Computed values

At the r2SCAN+rVV10 level, the reaction In(CH3)2* → InCH3* + CH3(g) (desorption of a radical) at a surface As atom at the trench's edge on otherwise clean GaAs(001)-β2(2×4) surface (2.55 nm² simulation cell) (remark: the surface rearranged as it relaxed) shows a length of the In-C bond before it breaks of 2.15 Å.